Simulation summary

compound; space group; theory; remark; magnetic moment [μB/atom]
RbPt2Te3; R-3m; r²SCAN+rVV10; -; 0.0
Rb7K3Cl10; Cm; r²SCAN+rVV10; -; 0.0
intermetallic BaLaRh; P-3m1; DFT-PBE; -; 0.0
Y₆PoO₁₂; R-3; DFT-r2SCAN; -; 0.0
LiCuSe; P63mc; DFT-PBE; -; 0.0
intermetallic AuGa; P6₃/mmc; DFT-r2SCAN; -; 0.0
LiTlHgTe₂ (lithium thallium mercury telluride); I-4m2; HSEsol; -; 0.0
Fe₃AlO₆ (iron aluminum oxide); Pna2₁; DFT-r2SCAN; -; 0.0
La₂Pd₂O₅ (lanthanum palladium oxide); P4₂/m; DFT-r2SCAN; -; 0.0
BaMnS₂ (barium manganese sulfide); Cmcm; r²SCAN+rVV10; -; 0.0
Os₅Ta₂SiB₂; P4/mbm; DFT-PBE; -; 0.0
RbZn₂BO₃Cl₂; R32; DFT-r2SCAN; -; 0.0
SrAl₂S₄ (strontium aluminum sulfide); I-4; r²SCAN+rVV10; -; 0.0
intermetallic Mg₃Au; P6₃/mmc; DFT-PBE; -; 0.0
intermetallic Mg₉Bi₁₀; R3m; r²SCAN+rVV10; -; 0.0
Na3Li6Ba2Mg2; P6/mmm; DFT-r2SCAN; -; 0.0
B4O5F2; Cmc21; DFT-r2SCAN; -; 0.0
CsCuZnSe₂ (cesium copper zinc selenide); I4/m; DFT-r2SCAN; -; 0.0
Rb2PtAu2; Cmcm; DFT-r2SCAN; -; 0.0
AgSbCl₆; R-3; DFT-PBE; -; 0.0
SrIn2O4; Fd-3m; r²SCAN+rVV10; -; 0.0
MgNiRh₂B (magnesium nickel rhodium boride); P2/m; DFT-r2SCAN; the magnetic order is undecided; 0.0
CsAuF₆ (cesium gold fluoride); F-43m; DFT-r2SCAN; -; 0.0
Ba₂Sr₂Nb₂O₉ (barium strontium niobium oxide); P-3; r²SCANh; -; 0.0